7-layer MoS₂ slab with the stacking sequence AbA-BcB-CaC-AbA-BcB-CaC-AbA, sites lettered from the bottom, anions in capitals by rev-vdW-DF2 (remark: not checked against measurements; this method probably binds layers somewhat too strongly) => E_b per interface 22.67 meV Å⁻²
a-In-Ti-O (In:Ti = 5:1) containing an H_i defect by HSE06 (remark: a learned potential made the glass; not checked against measurements; the RPA puts such levels lower in energy; single trapped electrons weren't searched, and may be lower in hybrids; some of its traps are shallow in r2SCAN, and may ionise in a larger cell) => σ of ε(+1/-1) over sites 0.20 eV, std. dev. of ε(+1/-1) across sites, each charge state taken after any hop to lower energy 0.19 eV
Si(100)-(2×1), with one H on each dimer atom, etch step (*Si)2(*SiH)Si• + CF4(g) → (*Si)2(*SiH)SiF + CF3(g) (the dangling bond taking F from CF4), 1.18 nm² cell by RPBE//r²SCAN+rVV10 (remark: r2SCAN+rVV10 missed its lab check on barriers; semilocal DFT tends to lower or remove radicals' barriers) => activation energy from the adsorbed state 1.06 eV, saddle-point energy relative to the separated-reactant asymptote 1.18 eV, reverse barrier height measured from the adsorbed product state 1.43 eV, overall energy barrier (largest increase from any state to a subsequent one, including desorption) 1.18 eV
reaction TaH2(NH3)Cp2* → TaH2(NH2)Cp2* + H* on N-terminated ε-TaN(10-11) by rev-vdW-DF2 (remark: the saddle is mainly another motion than the bond's breaking) => N-H bond length in the transition state (breaking bond) 2.62 Å, modulus of the imaginary harmonic frequency of the transition structure on a rigid slab 851 cm-1, net atomic Bader charges summed over the adsorbate in the transition state -0.66 e, zero-point energy correction to the forward activation energy -0.22 eV
single niobium adatom supported on monolayer SnS₂ in the 1T phase by rev-vdW-DF2 (remark: the same calculation in r2SCAN+rVV10 missed its lab check on metal adatoms) => adsorption energy relative to the free atom (negative = bound) -6.725 eV
Si-C bond oxidation of Si(OH)F₂-CH₂SiH₃ (cluster model for SiC or SiCO) by aqueous H₂O₂, 3 further explicit waters, etchant at 1 mol/L, multistep oxidation by LC-ωPBE-D3(BJ)/SMD//B3LYP-D4 (remark: this method missed its lab check; the change with temperature is unreliable) => log10 of the Eyring rate constant per bond (s⁻¹) at 80 °C and 1 M etchant -12.2
diffusion of carbon in bulk iridium by r²SCAN (remark: this method missed its lab check) => interstitial C hop barrier 1.55 eV
the reaction HCOOH* → HCO* + OH* on Mo(110) precovered with 5.3 I per nm², 1.12 nm² cell by RPBE//rev-vdW-DF2 (remark: the layer rearranges into a higher form than its reference, and a lower one may exist) => E_TS − E(separately adsorbed products) 1.39 eV, change in apparent activation energy relative to the clean surface, both measured from the gas phase 1.22 eV
reaction Ru(dmbd)(CO)₃* → Ru(CO)₃* + dmbd* on Ru(101̄5) precovered with 5.9 NH per nm², 1.69 nm² cell, dmbd: 2,3-dimethylbutadiene by rev-vdW-DF2 (remark: this method missed its lab check on clean surfaces' barriers; the layer rearranges into a higher form than its reference, and a lower one may exist; the search may have missed a lower arrangement of the layer; the clean surface was searched harder than the layer) => change in apparent activation energy relative to the clean surface, both measured from the gas phase 2.03 eV
thermal ALD of ZrAl3 on Al-terminated D023-ZrAl3(110) from ZrCl4, then Al(CH3CH(CH2)CH3)3, doses: 10 Pa for 2 s then 100 Pa for 10 s, with 5 s purges by a mean-field microkinetic model on r²SCAN+rVV10//rev-vdW-DF2 (worse than guessing on published processes) (remark: this model missed its lab check; the cycles deposit an excess of the co-reactant's metal, off the film's composition; the amount may depend on the film's assumed reach; the co-reactant alone keeps depositing its own metal) => net GPC (Al, 400 °C) 7.2e+06 atoms/nm², net GPC (Zr, 400 °C) 6.3 atoms/nm²
α-cristobalite SiO2(101) with 4.9 Cl per nm², etch step (*O)3SiCl + HCl(g) → (*O)2SiCl2 + *OH (HCl breaking the Si-O back bond), 1.63 nm² cell by transition-state theory on HSE06-D3(BJ)//r²SCAN+rVV10 with a ωB97M-V cluster correction (remark: r2SCAN+rVV10 missed its lab check on barriers) => log10 of the rate of passage through the TS in s⁻¹ per free site from the gas-phase reactant at 1 Torr and 25 °C -25.3, log10 of the rate of passage through the TS in s⁻¹ per free site from the gas-phase reactant at 1 Torr and 250 °C -13.6, log10 of the rate of passage through the TS in s⁻¹ per free site from the gas-phase reactant at 1 Torr and 600 °C -7.3, log10(k/s⁻¹) for barrier crossing from the adsorbed state at 25 °C -18.9, log10(k/s⁻¹) for barrier crossing from the adsorbed state at 250 °C -6.2
clean (100) surface of TiN, one impact of a neutral 5 eV O atom, incident along the normal, aimed at a point 0.1 Å from the highest Ti atom, on a line that passes 0.10 Å from Ti 0.2 Å below the top and 0.10 Å from N 2.2 Å below the top, slab at 0 K, depths below the host's highest atom, negative above it by r²SCAN molecular dynamics (remark: the total energy wasn't well conserved; one trajectory, not a mean) => kinetic energy of the projectile at t = 43.3 fs 3.21 eV
β-phase Si₃N₄(0001) carrying 6.0 NH₂ and 6.0 NH per nm², subsequently modified by 1.3 added HF per nm², recoil ejection of H from the surface, kick along the outward normal to the H atom and not to its ligands, which has 1 H-F bond to the surface or its ligands and lies 1.54 Å below the highest atom, 1.50 nm² cell at 0 K by r²SCAN => length of its H-F bond to the surface or its ligands (before the kick) 1.07 Å, Bader effective charge of the struck hydrogen atom before momentum transfer 0.67 e, pre-recoil average Bader net charge of the fluorine atoms bonded to it -0.81 e
gaseous TiCl3(NMe2), name: trichloro(dimethylamido)titanium by binary-encounter-Bethe (BEB) theory on G0W0 levels//ωB97X-D3(BJ) (remark: not checked against measurements) => total EI cross section (10 eV) 0.0220 Å², total EI cross section (12 eV) 0.392 Å², total EI cross section (15 eV) 3.06 Å², total EI cross section (20 eV) 8.17 Å², total EI cross section (30 eV) 15.2 Å², total EI cross section (50 eV) 20.8 Å²
the intermediate in the aqueous cleavage of the Si-Cl bond of Si(SiH3)3-Cl (a cluster model of silicon after a halogen's etch) by acid hydrolysis with H3O⁺, 2 further explicit waters, etchant at 1 mol/L, associative path; at this point: adduct by B3LYP-D4/C-PCM => length of the Si–Cl bond to the leaving group 2.799 Å, Si-O bond length (entering group) 1.861 Å, angle of the new bond relative to the bond to the leaving group 178 degrees
the reaction Si2H6* → SiH3SiH2* + H* on Si-terminated TaSi2(10-12) precovered with 7.9 CH3 per nm², 1.53 nm² cell by harmonic transition-state theory on rev-vdW-DF2 (remark: this method missed its lab check on clean surfaces' barriers; the layer has a lower arrangement that the search missed; the layer rearranges into a higher form than its reference, and a lower one may exist; the barrier may be too low, as DFT didn't follow the whole path; any barrier to entering the layer is left out) => log10 of the reactive sticking coefficient at 300 °C, neglecting site blocking by the layer -3.2